DFT-r2SCAN run on Cu3Mg2Y3 (space group P63/mcm, no. 193) finished: plasma frequency = 2.60 eV, rms Fermi velocity = 2.85 ×10⁵ m/s, resistivity times mean free path = 22.4 ×10⁻¹⁶ Ω m², lowest plasma frequency = 2.44 eV, highest plasma frequency = 2.89 eV, resistivity times mean free path along best axis = 17.8 ×10⁻¹⁶ Ω m²
DFT-r2SCAN run on P5Sr (space group Pnma, no. 62) finished: plasma frequency = 1.14 eV, rms Fermi velocity = 3.65 ×10⁵ m/s, resistivity times mean free path = 150 ×10⁻¹⁶ Ω m², lowest plasma frequency = 0.48 eV, highest plasma frequency = 1.63 eV, resistivity times mean free path along best axis = 77.3 ×10⁻¹⁶ Ω m²
DFT-r2SCAN run on B3ScV (space group Cmcm, no. 63) finished: plasma frequency = 3.95 eV, rms Fermi velocity = 3.94 ×10⁵ m/s, resistivity times mean free path = 13.5 ×10⁻¹⁶ Ω m², lowest plasma frequency = 3.11 eV, highest plasma frequency = 5.08 eV, resistivity times mean free path along best axis = 8.03 ×10⁻¹⁶ Ω m²
DFT-r2SCAN run on TiBiSb (space group Fmmm) finished: plasma frequency = 1.87 eV, rms Fermi velocity = 3.28 ×10⁵ m/s, resistivity times mean free path = 49.8 ×10⁻¹⁶ Ω m², lowest plasma frequency = 1.70 eV, highest plasma frequency = 2.12 eV, resistivity times mean free path along best axis = 40.7 ×10⁻¹⁶ Ω m²
DFT-r2SCAN run on Sc3Sn (space group P63/mmc, no. 194) finished: plasma frequency = 2.61 eV, rms Fermi velocity = 3.56 ×10⁵ m/s, resistivity times mean free path = 27.4 ×10⁻¹⁶ Ω m², lowest plasma frequency = 2.46 eV, highest plasma frequency = 2.68 eV, resistivity times mean free path along best axis = 26.6 ×10⁻¹⁶ Ω m²
DFT-r2SCAN run on ScHf4In5 (space group P4/mmm) finished: plasma frequency = 4.77 eV, rms Fermi velocity = 5.83 ×10⁵ m/s, resistivity times mean free path = 13.3 ×10⁻¹⁶ Ω m², lowest plasma frequency = 3.42 eV, highest plasma frequency = 5.31 eV, resistivity times mean free path along best axis = 10.9 ×10⁻¹⁶ Ω m²
DFT-r2SCAN run on Sc2PdGe2 (space group C2/m) finished: plasma frequency = 2.70 eV, rms Fermi velocity = 3.21 ×10⁵ m/s, resistivity times mean free path = 24.7 ×10⁻¹⁶ Ω m², lowest plasma frequency = 2.28 eV, highest plasma frequency = 2.94 eV, resistivity times mean free path along best axis = 21.0 ×10⁻¹⁶ Ω m²
DFT-r2SCAN run on CeIr2B2 (space group Fddd) finished: plasma frequency = 3.32 eV, rms Fermi velocity = 3.54 ×10⁵ m/s, resistivity times mean free path = 17.3 ×10⁻¹⁶ Ω m², lowest plasma frequency = 2.68 eV, highest plasma frequency = 4.12 eV, resistivity times mean free path along best axis = 11.8 ×10⁻¹⁶ Ω m²